Computed values

* InSnSb in F-43m, no. 216: revTPSS calculated bandgap energy 0.00 eV